Calculated properties

We ran rev-vdW-DF2//PBE0-D3(BJ) on the gas-phase reaction Al(acac)Cl2 → AlCl2 + acac (acac: acetylacetonate) (remark: not checked against measurements) and found that its ΔH$_r$(T = 298 K) is 555.1 kJ/mol.
We ran HSE06 on r2SCAN geometries on the recoil ejection of F from the surface of slab of Si(100)-(2×1) with each dimer atom capped by one Cl and 5.1 caps per nm² subsequently exchanged for F (F recoil perpendicular to and away from the surface, site 0.42 Å below the outermost atom, 1 F–Si surface bond, cell area 1.18 nm², 0 K) (remark: the same calculation in r2SCAN missed its lab check on differences between elements' cohesive energies) and found that its neutral F removal energy at frozen geometry is 5.61 eV.
When interstitial O at the asymmetric 48.9° Σ51 (1 $\bar{4}$ 0)/($\bar{1}$0 $\bar{2}$ 7) grain boundary in bcc Mo (site no. 102 of 121 in order of increasing energy from a machine-learning potential, 0.81 solutes per nm²) is calculated with DFT (PBEsol) (remark: not checked against measurements), the solute segregation energy with respect to the most stable solute site in bulk Mo (negative for attraction) is -0.51 eV.
We ran DFT (r2SCAN) on interstitial H in non-crystalline In$_2$O$_3$ (q = -1, hydroxyl site: O coordinated by In (2.17 Å), In (2.19 Å), next O 2.05 Å away from H) (remark: a learned potential made the glass; this method's wavenumbers just missed their lab check) and found that its ν_O-H (harmonic) is 3545 cm^-1, its d(O–H) is 0.975 angstrom and its Bader charge of H is 0.57 e.
We ran ωB97M-V/SMD//B3LYP-D4 on the intermediate in the aqueous cleavage of the Ti-N bond of Ti(NH2)3-NHTi(NH2)3 (a cluster model of a nitrogen-rich nitride of Ti) by F⁻ (3 further explicit waters, etchant at 1 mol/L, a path on which the metal first binds the new group; at this point: with the bond whole and a new group other than water on the metal) and found that its WBI(Ti–N_leaving) is 0.45, its intrinsic atomic orbital partial charge on the central titanium atom is 1.33 e and its partial charge on the leaving nitrogen from intrinsic atomic orbital analysis is -0.96 e.
When the antiphase boundary on (110) in AlN [F-43m] (after sliding sideways from the ideal structure) is calculated with PBEsol on r2SCAN geometries (remark: not checked against measurements), the fault energy per unit area is 5760 mJ/m².
We ran ωB97M-V//ωB97X-D3(BJ) on the ZrCl$_3$⁻ + F dissociation channel of isolated ZrFCl$_3$⁻ (remark: not checked against measurements; a ground state's spin is unsure) and found that its dissociation energy at 0 K is 6.51 eV.
When the etch step (*O)Si(OH)3 + H2O(g) → *OH + Si(OH)4(g) (H2O breaking the last Si-O back bond, with a neighbouring group of the surface as the proton's relay; once the site has reacted with 2 H2O) on (101) surface of α-cristobalite SiO$_2$ with a single-silanol density of 4.9 nm⁻² (1.63 nm² surface cell) is calculated with HSE06-D3(BJ)//r2SCAN+rVV10 (remark: r2SCAN+rVV10 missed its lab check on barriers), the energy barrier from the adsorbed reactants to the transition state is 1.73 eV, the TS energy relative to isolated reactants is 1.02 eV and the transition-state energy relative to the adsorbed products is 1.40 eV.
We ran ωB97M-V//ωB97X-D3(BJ) on gaseous RhF4⁺ (cation of: rhodium tetrafluoride) (remark: a ground state's spin is unsure) and found that its 2S+1 (ground state) is 1.
When an O atom (neighbours Zn at 1.91 Å (which has 4 O), Ga at 1.92 Å (5 O), Zn at 2.00 Å (4 O), Ga at 2.09 Å (4 O); 2.44 Å from the defect) at interstitial H (charge -1; as H on metal; nearest metals Ga at 1.6 Å, Zn at 2.0 Å, Ga at 2.6 Å, Zn at 3.1 Å and In at 3.2 Å) in amorphous InGaZnO4 of low density (5.53 g/cm³) is calculated with HSE06 on r2SCAN geometries (remark: such values missed their lab check; a learned potential made the glass; usually not the lowest form at this charge), the ¹⁷O quadrupolar coupling constant C_Q is 2.66 MHz and the electric-field-gradient (EFG) asymmetry η is 0.24.
We ran r2SCAN on HSE06 geometries on the ($\mathrm{C_{N}}$ + $\mathrm{C_{Si}}$) complex in beta-Si$_3$N$_4$ [P6$_3$/m] (charge 0, spin 1/2, on the N site with 3 Si at a mean 1.73 Å, about Cs symmetry, nucleus: Si with 3 N at 1.73 to 1.75 Å and 1 C at 1.86 Å, 1.86 Å from the atom with the most spin) and found that its spin density integrated over the atom's Voronoi cell is 0.013 electrons.
When a $\mathrm{Zr_{i}}$ center in m-ZrO$_2$ (charge -1, spin 1/2, about C1 symmetry, nucleus: Zr with 7 O at 2.14 to 2.31 Å and 1 Zr at 2.67 Å, with the most spin) is calculated with r2SCAN on HSE06 geometries (remark: hardly checked against measurements for such a metal; the orbital term is left out, and may be large; the isotropic part lacks core polarization; in a test radical the isotropic part was over 25% off the all-electron value), the axial hyperfine parameter b of ⁹¹Zr (defined by A∥ = a + 2b) is -13.7 MHz.
We ran scalar-relativistic r2SCAN on a single gas-phase pair of neutral Ga and Ru atoms (putative electronic ground state) and found that its highest occupied molecular orbital energy at a separation of 1.3 Å is -4.02 eV, its highest occupied molecular orbital energy at a separation of 1.4 Å is -3.56 eV, its highest occupied molecular orbital energy at a separation of 1.5 Å is -3.82 eV, its highest occupied molecular orbital energy at a separation of 1.6 Å is -4.02 eV, its highest occupied molecular orbital energy at a separation of 1.8 Å is -3.90 eV and its highest occupied molecular orbital energy at a separation of 2 Å is -3.87 eV.
When a stack of α-In2Se3-type In2S3 (fourfold side down), α-In2Se3-type In2S3 (fourfold side up) and α-In2Se3-type In2S3 (fourfold side down) (bottom to top) in AbBcA BaCcB CaAbC stacking (sites lettered from the bottom, anions in capitals) is calculated with r2SCAN+rVV10 (remark: not checked against measurements), the unit-cell parameter frozen at the single-layer value is 3.868 angstrom, the magnitude of the electrostatic potential step across a lone α-In2Se3-type In2S3 layer on this lattice is 1.64 V, the interlayer binding energy per unit area per interface is 15.85 meV Å⁻², the potential step (top vacuum minus bottom vacuum) is -1624.2 mV and the perpendicular 2D polarization P$_⊥$ (positive from bottom to top) is -14.381 pC/m.
We ran ωB97M-V//ωB97X-D3(BJ) on gaseous FeOBr⁺ (quintet, cation of: bromooxoiron) and found that its electronic energy of the septet state with respect to the quintet state is 0.42 eV.
When the metathesis reaction MoCl$_4$ + SiH$_2$I$_2$ → MoCl$_3$I + SiH$_2$ClI in the gas phase is calculated with ωB97X-D3(BJ), the distance between the newly bonded Mo and I atoms in the first product is 2.54 angstrom, the Mayer bond index for the Mo-I bond formed in the first product is 1.26, the Hirshfeld stockholder charge on the first product's molybdenum atom is 0.54 e, the distance between the newly bonded Si and Cl atoms in the second product is 2.04 angstrom, the Mayer's bond order for the new silicon-chlorine bond in the second-listed product is 1.18 and the Hirshfeld charge of the silicon atom in the second product is 0.30 e.
When t-Hf$_{0.5}$Zr$_{0.5}$O$_2$:Ca (P42/nmc) with 3.12% Ca on the cation sublattice and 1.56% charge-compensating V_O on the O sublattice (on a (001) polar-phase template at 0% epitaxial strain, in its own energetically favored orientation, one Zr$_{16}$Hf$_{15}$CaO$_{63}$ quasirandom configuration) is calculated with r2SCAN+rVV10 (remark: not checked against measurements), the pseudocubic lattice parameter, shortest axis is 5.045 angstrom, the intermediate pseudocubic lattice parameter is 5.071 angstrom and the max(a$_{pc}$, b$_{pc}$, c$_{pc}$) is 5.253 angstrom.
When I atom transfer from adsorbed SiH$_3$I to the Si-terminated Mo$_3$Si(110) surface, leaving SiH$_3$* is calculated with harmonic transition-state theory on optB88-vdW//rev-vdW-DF2 (remark: the same calculation in rev-vdW-DF2 missed its lab check on barriers; it probably has a faster way to split), the lg(k$_{fwd}$/s⁻¹) at 200 °C is 11.8, the lg(k$_{fwd}$/s⁻¹) at 300 °C is 11.9, the lg(k$_{fwd}$/s⁻¹) at 400 °C is 12.0, the log10 k$_b$ (s⁻¹ per site, unit coverages) at 300 °C is 9.6 and the log10 of the reactive uptake coefficient per gas-surface collision at T = 300 °C is 0.0.
We ran r2SCAN+rVV10 on TiO$_2$ (anatase) ((001) film clamped to the lattice of SrRuO3, space group P41212, the ideal anatase cell's axes a ≤ b) (remark: not checked against measurements) and found that its length of lattice vector a is 3.910 angstrom, its lattice parameter b is 3.910 angstrom, its cell length c is 9.095 angstrom and its formula-unit volume is 34.76 Å³.
We ran r2SCAN+rVV10 on rescaled rev-vdW-DF2 geometries on Ru(0001) with subsurface interstitial N (N in its lowest-energy position at depths up to 2.15 Å, 1.7 atoms nm⁻²) (remark: the same calculation in rev-vdW-DF2 missed its lab check on pure metals) and found that its E$_{abs}$ = E(host + N) − E(host) − [E(NH$_3$, gas) − 3/2 E(H$_2$, gas)] is 2.00 eV and its energy difference ΔE with respect to N at the surface adsorption site is 2.33 eV.
We ran HSE06-D3(BJ)//r2SCAN+rVV10 on the etch step (*Si)GeCl3 + *Si-Cl → *Si-*Si + GeCl4(g), where the two that stay were already bonded before the step (GeCl4 leaving, with a neighbour's Cl; once the site has reacted with 2 Cl2) on Si$_{0.5}$Ge$_{0.5}$(100) (2×1) reconstruction with one Cl on each atom of the dimers (initial bond lengths at one Ge site: Ge–Cl 2.17, 2.17, 2.17 Å, Ge–Si 2.52 Å, cell area 1.22 nm²) (remark: not checked against measurements; includes the strain of a crowded layer; one random arrangement of the alloy) and found that its reaction energy (to separated products), optimal site found is 0.41 eV and its reaction energy excluding product desorption is 0.02 eV.
When the reaction O-H* + Ru(tmm)(CO)3 → O-Ru(CO)3(tmm·H)* (Ru(tmm)(CO)3 = tricarbonyl(trimethylenemethane)ruthenium) at a full inhibitor layer of ethanol (bound by EtOH + OH* → C2H5O* + H2O; 5.9 per nm²), less one molecule per cell, on amorphous HfO$_2$ with 6.7 OH/nm² (1.19 nm² supercell) is calculated with ωB97M-V//r2SCAN+rVV10 (remark: not checked against measurements; one patch of a glass that a learned potential made), the ΔE$_{rxn}$ (separated reactants → adsorbed products) is 1.16 eV.
We ran ωB97M-V without VV10//ωB97X-D3(BJ) on gaseous Zr(vinyl)4 (name: tetravinylzirconium) (remark: not checked against measurements) and found that its isotropic static electronic polarizability is 21.1 Å³.
When the gas-phase reaction Zr(OMe)3(OiPr) → Zr(OMe)2(OiPr) + OMe is calculated with ωB97M(2)//PBE0-D3(BJ) (remark: not checked against measurements), the bond dissociation enthalpy (BDE) at 298 K is 467.8 kJ/mol.
When the aqueous cleavage of the Si-H bond of Si(OSiH3)(SiH3)2-H (a cluster model of silicon's native oxide) by water (microsolvated by 3 additional waters, in pure water, associative channel) is calculated with B3LYP-D4/C-PCM (remark: this method missed its lab check), the ΔG at 25 °C from the lower to the upper of the two points defining the ωB97M-V barrier is 105.8 kJ/mol.
When the initial uptake of (cyclopentadienyl)tris(dimethylamido)hafnium after the inhibitor butylamine (100 Pa; a full layer wherever it stays) on clean (0001) surface of ruthenium in comparison with amorphous HfO$_2$ bearing 6.7 OH per square nanometer (p$_{precursor}$ = 10 Pa) is calculated with transition-state theory on optB88-vdW//r2SCAN+rVV10 (no better than guessing on published processes) (remark: r2SCAN+rVV10 missed its lab check on sticking probabilities; first steps on ideal surfaces, not a film's selectivity; one patch of a glass that a learned potential made; this approach missed its lab check on selectivity; uptake on Ru(0001) may be too high), the log10 of the uptake selectivity for Ru(0001) over HfO$_2$ (ratio of rates) at 150 °C is -13.6.
When a Zn atom (bonded to 4 O; 3.62 Å from the defect) at an O vacancy (charge 0; the missing O was bonded to 4 Zn; nearest metals Zn at 1.4 Å, Zn at 1.7 Å, Zn at 2.1 Å, Zn at 2.5 Å and Zn at 3.6 Å) in non-crystalline In-Zn oxide of metal composition In:Zn = 1:5 is calculated with DFT (r2SCAN) (remark: such values missed their lab check; a learned potential made the glass), the ⁶⁷Zn quadrupole coupling C_Q (eQV_zz/h) is 18.5 MHz and the electric-field-gradient (EFG) asymmetry η is 0.75.
When a Si atom (bonded to 4 N at 1.72 to 1.83 Å; 1.8 Å into the amorphous Si3N4 from the interface at the metal face (0001) of Al0.25Ga0.75N) in a stack of polar-oriented Al$_{0.25}$Ga$_{0.75}$N with Si$_3$N$_4$ overlayers is calculated with HSE06 ΔSCF (remark: atoms' shifts narrowly missed their lab check; one small model of the interface; the frozen core made Si's shifts 12% too large in test molecules), the core-level shift (CLS) of Si 2p from its mean binding energy at interior sites of the amorphous Si$_3$N$_4$ is -0.28 eV.
We ran hybrid DFT (HSE06) on an N vacancy in a stack of monoclinic HfO2(010) between TiN(001) electrodes with 3.7 more O per nm² (in the electrode's outer plane at interface 1, at a site bonded to 5 Ti, 9.4×10¹³ per cm²) (remark: one site in one model; not checked against measurements) and found that its defect formation energy for electrons exchanged with the electrode Fermi level, with respect to N$_2$ molecules is 2.37 eV.
We ran harmonic transition-state theory on RPBE//rev-vdW-DF2 on the reaction Al(CH3)2ClI* → Al(CH3)2I* + Cl* on Al/Sc-terminated Al3Sc(111) and found that its lg(k$_{fwd}$/s⁻¹) at 200 °C is 8.1, its lg(k$_{fwd}$/s⁻¹) at 300 °C is 8.8, its lg(k$_{fwd}$/s⁻¹) at 400 °C is 9.3 and its log10 k$_b$ (s⁻¹ per site, unit coverages) at 300 °C is 8.3.
We ran optB88-vdW//rev-vdW-DF2 on Ir(PF$_3$)$_2$(ads) → Ir(PF$_3$)(ads) + PF$_3$(ads) on mixed-terminated (Al/Ir) IrAl(110) (remark: the same calculation in rev-vdW-DF2 missed its lab check; an earlier saddle may be higher) and found that its E$_a$ from the adsorbed reactant is 1.24 eV.
We ran DFT (PBEsol) on the [011]-oriented step edge on the (100) face of Ir [Fm$\bar{3}$m] (vicinal model: unreconstructed (3 $\bar{1}$ 1), single-height steps, terrace width = 4.1 Å) and found that its reduction in step energy per period due to relaxation is 78 meV, its number of missing neighbors within 3.25 Å per step period, in excess of those of the terraces is 1, its translational period parallel to the ledge is 2.71 angstrom and its ledge height is 1.92 angstrom.